First-principles data

Calculations on an isolated slab with 6 metal-atom layers built from bulk ferroelectric Pca21 Hf0.5Zr0.5O2 in the (001) orientation (in-plane cell relaxed, areas from the as-cut cell, no adsorbates, polar axis along [001], Hf and Zr on alternating planes, faces identified by the as-cut polarization) with PBEsol on r2SCAN+rVV10 geometries (remark: not checked against measurements) yield a bulk energy of the parent phase with respect to monoclinic P21/c bulk of 55.8 meV per cation.
Calculations on an isolated slab with 6 metal-atom layers built from bulk ferroelectric Pca21 HfO2 in the (001) orientation (polar axis along c, uptake of 1 HF per face per 26 Å² cell, face polarity as cut) with HSE06 on r2SCAN+rVV10 geometries (remark: not checked against measurements) yield a bulk energy of the parent phase with respect to monoclinic P21/c bulk of 72.4 meV per cation.
With one-shot HSE06 on r2SCAN+rVV10 orbitals and geometries, we obtain for an isolated slab with 8 metal-atom layers built from bulk ferroelectric Pca21 ZrO2 in the (001) orientation (polar c axis, 2 O replaced by 2 F apiece on each surface per 27 Å² cell, faces labeled by the as-cut polarization) (remark: not checked against measurements) a bulk energy of the parent phase with respect to monoclinic P21/c bulk of 62.4 meV per cation.